{"compound": "orthorhombic PdLuSi", "space_group": "Pnma", "method": "PBE", "E_form [eV per atom]": -0.96}
{"compound": "rhombohedral Al3Ga3O6N2", "space_group": "R-3m", "method": "r²SCAN", "E_form [eV per atom]": -2.21}
{"compound": "triclinic Co2Na5F12", "space_group": "P-1", "method": "r2SCAN+U", "E_form [eV per atom]": -2.56}
{"compound": "Sm4YbNi2B6", "space_group": "R-3m", "method": "r²SCAN", "E_form [eV per atom]": -0.47}
{"compound": "monoclinic InHgCuI6", "space_group": "C2", "method": "r2SCAN+rVV10", "E_form [eV per atom]": -0.39}
{"compound": "tetragonal SnCo2Ti2", "space_group": "P4/mbm", "method": "r²SCAN", "E_form [eV per atom]": -0.31}
{"compound": "Zr3BiN", "space_group": "Cmcm", "method": "r²SCAN", "E_form [eV per atom]": -1.01}
{"compound": "PaO2F", "space_group": "P3m1", "method": "r2SCAN+rVV10", "E_form [eV per atom]": -3.89}